Calculated properties

dissociation of adsorbed CH$_{3}$NC(CH$_{2}$)NCH$_{3}$ into adsorbed CH$_{3}$NC(CH$_{2}$)NCH$_{2}$ and an adsorbed H atom on Si-terminated MnP-type RhSi(011) (axes b < a < c) by rev-vdW-DF2 (remark: this method missed its lab check) -> barrier height from the adsorbed reactant to the transition state 0.97 eV
amorphous Si$_{3}$N$_{4}$ surface with 4.3 NH$_{2}$ nm⁻² and 4.3 NH nm⁻², reaction [C5HF6O2]* + Mo(CO)6 → [C5HF6O2]Mo(CO)5* + CO at a full inhibitor layer of hexafluoroacetylacetone (enol) (bound by Hhfac + NH2* → C5HO2F6* + NH3; 1.7 per nm²), less one molecule per cell,, 10 Pa gas pressure, 1.16 nm² cell by transition-state theory on rev-vdW-DF2//r2SCAN+rVV10 (remark: not checked against measurements; its edge-sharing tetrahedra may be unusually reactive; one patch of a glass that a learned potential made; the slab has a lower form; with estimated vibrations) -> log10 of the net turnover frequency in s⁻¹ at 150 °C, neglecting competing reactions -11.7, log10 of the net turnover frequency in s⁻¹ at 250 °C, neglecting competing reactions -9.4, log10 of the net turnover frequency in s⁻¹ at 350 °C, neglecting competing reactions -7.8
third transition state for Si–N bond cleavage by aqueous HF in the silicon nitride cluster model Si(NH$_{2}$)$_{2}$F-NHSiH$_{3}$, 3 further explicit waters, etchant at 1 mol/L, associative path; at this point: 3 H transfers by B3LYP-D4/C-PCM -> Si–N distance to the leaving group 1.773 angstrom, unsigned wavenumber of the imaginary mode 1014 cm-1
amorphous InGaZnO4 of low density (5.24 g/cm³), O atom (of a hydroxyl; neighbours Ga at 1.85 Å (which has 4 O), In at 2.15 Å (3 O); H at 0.998 Å; 1.0 Å from the defect) at interstitial H (charge -1; as a hydroxyl; nearest metals Ga at 2.5 Å, Zn at 2.5 Å, In at 2.7 Å, Zn at 3.0 Å and In at 3.1 Å) by LAK ΔSCF on r2SCAN geometries (remark: a learned potential made the glass; it may ionize in a larger cell; metals trap two of the electrons, and in HSE06 such forms are almost never as stable as charge +1; includes a lasting rearrangement of the glass; without the cell's charged background, about 0.2 eV higher per unit of positive charge) -> ΔE$_{B}$(O 1s) with respect to the pristine-film O average 0.87 eV
gaseous Sr(C5Me5)2, name: bis(pentamethylcyclopentadienyl)strontium by ωB97M-V//ωB97X-D3(BJ) -> E(cation, optimized) − E(cation, neutral geometry) -0.41 eV
otherwise H-terminated Ge(110), reaction Cl* + H* → HCl(g) (recombinative desorption) at two bonded surface atoms (Ge-Cl and Ge-H), slab model with a 1.36 nm² lateral cell by transition-state theory on r2SCAN+rVV10 (remark: this method missed its lab check on barriers; the products lie above the transition state) -> log10 of the rate constant in s⁻¹ at 300 °C -3.8, log10 of the rate constant in s⁻¹ at 400 °C -1.2, log10 of the rate constant in s⁻¹ at 500 °C 0.7
monoclinic ordered Hf$_{0.5}$Zr$_{0.5}$O$_{2}$ in No. 7, C on the O site adjacent to H in an interstitial position (C$_\text{O}$–H$_\text{i}$), polar orthorhombic phase, Hf and Zr in alternate (001) planes, charge -1, at a 4-fold site of O, C1 symmetry, local vibrational mode: the 2nd highest of 3, a bend or wag of H across its bond to C by r2SCAN -> proportion of the vibrational mode's kinetic energy localised on the hydrogen of the defect 0.97
*CH$_{3}$CH$_{2}$CHCH$_{2}$ → *CH$_{3}$CHCHCH$_{2}$ + *H over Rh(111) by harmonic transition-state theory on rev-vdW-DF2 (remark: this method missed its lab check on barriers) -> log10(k$_{f}$/s⁻¹) at 200 °C 10.4, log10(k$_{f}$/s⁻¹) at 300 °C 10.8, log10(k$_{f}$/s⁻¹) at 400 °C 11.1, 300 °C reverse rate constant per site at unit coverages, log10(k/s⁻¹) 6.1, log10 of the probability of reaction per surface impingement from the gas at 300 °C 0.0
cubic IrAl in No. 221, slip on (110) with slip vector [001], ε$_{zz}$ = −3% (z ∥ plane normal), enthalpy at the corresponding fixed σ$_{zz}$ by PBEsol on r2SCAN geometries (remark: not checked against measurements; the true top may lie between two points) -> unstable stacking fault energy γ$_{usf}$ with in-plane relaxation also allowed 1119 mJ/m²
bare Ru(0001) surface, reaction SiH3(NiPr2) → SiH2(NiPr2)* + H* (SiH3(NiPr2) = (diisopropylamino)silane) at a full inhibitor layer of butanethiol (bound by BuSH → C4H9S* + ½ H2; 5.7 per nm²), less one molecule per cell,, 10 Pa gas pressure, 1.57 nm² cell by transition-state theory on optB88-vdW//r2SCAN+rVV10 (remark: not checked against measurements; from a constrained structure, not a true saddle; other bonds change too; the top may be a constrained point on the way into the layer; with estimated vibrations) -> log10 of the net turnover frequency in s⁻¹ at 150 °C, neglecting competing reactions -4.1, log10 of the net turnover frequency in s⁻¹ at 250 °C, neglecting competing reactions -3.6, log10 of the net turnover frequency in s⁻¹ at 350 °C, neglecting competing reactions -3.3
amorphous phase of In-Ga-Zn-O with 1:3:2 cation stoichiometry, O atom (bonded to 2 Ga and 1 Zn; 3.26 Å from the defect) at an O vacancy holding one H (charge +1; as H on metal; the missing O was bonded to 2 Ga and 1 Zn; nearest metals Ga at 1.9 Å, Zn at 1.9 Å, Ga at 2.4 Å, Ga at 3.7 Å and Zn at 3.9 Å) by r2SCAN (remark: such values missed their lab check; a learned potential made the glass) -> oxygen-17 quadrupolar coupling C_Q 5.34 MHz, η (EFG) 0.69
the aqueous cleavage of the Si-O bond of Si(NH2)(OH)2-OSiH3 (a cluster model of silicon oxynitride) by HF, 3 further explicit waters, etchant at 1 mol/L, associative path by ωB97M-V/C-PCM//B3LYP-D4 (remark: this method missed its lab check) -> Gibbs free energy of the third intermediate (adduct) relative to the separated reactants at 25 °C 18.8 kJ/mol, ΔG(TS4) vs. separated reactants (Si–O cleavage, 25 °C) 22.7 kJ/mol, product-complex free energy at 25 °C, referenced to the free reactants -27.6 kJ/mol
a Si dangling bond (backed by two C and one N) near the interface of nitrided SiO2 on 4H-SiC(11-20), 0.6 Å into the 4H-SiC from interface 2, total charge 0, reaction: Si• + HF → Si-F + H by r2SCAN (remark: one path at one site in one model; only H's modes are counted; not checked against measurements) -> vibrational zero-point term in the forward activation barrier for ¹H -0.142 eV, zero-point energy of the transition state minus that of the reactant state, with deuterium -0.101 eV, change in reverse barrier height due to zero-point energy, H case 0.061 eV, zero-point correction to the reverse barrier with deuterium 0.043 eV, ΔE$_{ZPE}$ (reaction, H) -0.204 eV, ΔE$_{ZPE}$ (reaction, D) -0.144 eV
B dopant at the coincident-lattice interphase boundary between Cu(111) and body-centred cubic Ta(110), 0.78 nm² of interface per solute atom, supercell with 14:10 surface cells, rotation angle 10.2°, in-plane strains in Ta of 3.1% and -2.7% by r2SCAN (remark: this method missed its lab check; an idealized interface, with no sites tried inside the Ta; the conductor would break within itself first) -> effect of solute on work of separation, per solute atom, Rice-Wang (positive = cohesion-enhancing, negative = embrittling), Ta-side fracture surface carrying the solute -0.02 eV, change in work of separation per unit area (solute on the Ta fracture surface) 0.00 J m-2
wurtzite AlN alloyed with Be and Sn at 8.33% and 8.33% of the cation sites, respectively, σ = 0, monodomain, single SQS configuration, Al$_{40}$Be$_{4}$Sn$_{4}$N$_{48}$ by HSE06 (remark: not checked against measurements) -> elastic constant C$_{11}$ 383 GPa, elastic constant C$_{12}$ 134 GPa, elastic constant C$_{13}$ 109 GPa, elastic constant C$_{33}$ 352 GPa, elastic constant C$_{44}$ 114 GPa
bare Cu(111) surface, reaction C2H3O2* + H2O → AcOH + OH* at a full inhibitor layer of acetic acid (bound by AcOH → C2H3O2* + ½ H2; 6.7 per nm²), 10 Pa gas pressure, 1.48 nm² cell by transition-state theory on rev-vdW-DF2//r2SCAN+rVV10 (remark: r2SCAN+rVV10 missed its lab check on layers' densities and losses) -> log10 of the backward rate constant (s⁻¹) at 250 °C 8.6, activation energy from the local Arrhenius slope for gaseous product desorption at 250 °C 0.79 eV, log10 k in s⁻¹ for the product desorption step at 250 °C 11.3, log10 of the reactive uptake coefficient at 250 °C -6.3